- Q³ α-cristobalite SiO2(101) surface (4.9 SiOH nm⁻²), band of the O-H stretch of hydrogen-bonded OH bonded to Si (the lower in wavenumber of 2 such; one mode per cell) at the reacting site after the step O-Ru(C5H5)(CO)2* + H2O → O-Ru(OH)(CO)2* + CpH (earlier: RuCpEt(CO)2 binds at O-H and loses Et as C2H6), cell area 1.6 nm²: PBEsol (remark: the product may have lower forms) average bond length for the stretching mode 1.038 Å
- Si(111), with one OH on each top Si atom, band of the O-H stretch of weakly hydrogen-bonded OH bonded to Si (one mode per cell) at the reacting site after the step O-H* + HfCl4 → O-HfCl3* + HCl, 1.2 nm² cell: PBEsol (remark: an idealized termination; the product may have lower forms) average bond length for the stretching mode 0.988 Å
- hydroxyl-terminated monoclinic HfO2(-111) with 2.3 terminal and 2.3 bridged OH per nm², band of the Hf-O stretch of OH bonded to two Hf (one mode per cell) at the reacting site after the step O-MoF5* + H2O → O-MoF4(OH)* + HF (earlier: MoF6 binds at O-H and loses F as HF), cell area 1.3 nm²: r2SCAN+rVV10 (remark: other bonds also changed, which the equation doesn't show; the product may have lower forms) average bond length for the stretching mode 2.099 Å, Cartesian harmonic force constant k coupling the two atoms along their bond 8.5 eV/Å²
- bare Ru(0001), band of the symmetric Ru-N stretch of NH2 bonded to two Ru (one mode per cell) at the reacting site after the step NH3 → NH2* + H* (NH3 dissociates at a bond to H), 1.0 nm² cell: rev-vdW-DF2 (remark: the product may have lower forms) average bond length for the stretching mode 2.107 Å
- hydroxylated α-Al2O3(0001) (15.3 bridging OH/nm²), band of the Al-O stretch of OH bonded to two Al and Hf (one mode per cell) at the reacting site before the step O-H* + O-Hf(OH)3* → (O)2Hf(OH)2* + H2O (earlier: HfCl4 binds at O-H and loses Cl as HCl, then H2O replaces the grafted group's Cl with OH, releasing HCl (three times)), cell area 1.4 nm²: r2SCAN+rVV10 average bond length for the stretching mode 1.847 Å, Cartesian harmonic force constant k coupling the two atoms along their bond 8.1 eV/Å²
- clean Cu(111) surface, band of the symmetric Mo-Cl stretch of Cl bonded to Cu and Mo (one mode per cell) at the reacting site after the step MoO2Cl2 → MoOCl2* + O*, cell area 0.9 nm²: PBEsol (remark: the product may have lower forms) average bond length for the stretching mode 2.297 Å
- bare Mo(110), band of the B-Cl stretch of Cl bonded to B and two Mo (mixed with the Mo-B stretch of B bonded to two Cl and three Mo; B-Cl stretch of Cl bonded to B and Mo; one mode per cell) at the reacting site after the step BCl3 → BCl2* + Cl*, 1.1 nm² cell: rev-vdW-DF2 (remark: the product may have lower forms) average bond length for the stretching mode 1.931 Å
- β-Si3N4(10-10) with 4.5 NH2 and 4.5 NH per nm², band of the symmetric N-H stretch of hydrogen-bonded NH2 bonded to Si (4 modes per cell) at the reacting site before the step N-H* + Hf(NMe2)4 → N-Hf(NMe2)3* + HNMe2, 1.3 nm² cell: r2SCAN+rVV10 average bond length for the stretching mode 1.017 Å, Cartesian harmonic force constant k coupling the two atoms along their bond 39.5 eV/Å², H···N H-bond distance 2.13 Å
- a-InGaZnO4 surface at a coverage of 6.9 OH/nm², band of the O-H stretch of hydrogen-bonded OH bonded to Sn (one mode per cell) at the reacting site after the step O-SnMe3* + H2O → O-SnMe2(OH)* + CH4 (earlier: SnMe4 binds at O-H and loses Me as CH4), cell area 1.2 nm²: rev-vdW-DF2 (remark: one small patch, and a learned potential made the glass; the product may have lower forms) average bond length for the stretching mode 0.995 Å
- clean Co(0001) surface, band of the symmetric Co-Cl stretch of Cl bonded to three Co (mixed with the motion of the slab's own bonds; Mo-Cl stretch of Cl bonded to two Co and Mo; one mode per cell) at the reacting site after the step MoCl5 → MoCl4* + Cl*, cell area 0.8 nm²: PBEsol (remark: the product may have lower forms) average bond length for the stretching mode 2.269 Å
- uncovered MgO(100), band of the antisymmetric C-H stretch of CH3 bonded to Mg and Si (mixed with the antisymmetric C-H stretch of CH3 bonded to Si; 2 modes per cell) at the reacting site after the step SiMe3(NMe2) → SiMe3* + NMe2*, cell area 1.4 nm²: r2SCAN+rVV10 (remark: the product may have lower forms) average bond length for the stretching mode 1.096 Å, Cartesian harmonic force constant k coupling the two atoms along their bond 29.8 eV/Å², relative contribution of the named vibration to the band 78 %
- Ir(111), with a quarter layer of O in fcc hollows (2×2), band of the symmetric Ir-O stretch of O bonded to two Ir and Ru (one mode per cell) at the reacting site after the step RuCp2 → Ru(C5H5)* + C5H5*, 1.0 nm² cell: PBEsol (remark: the product may have lower forms) average bond length for the stretching mode 2.088 Å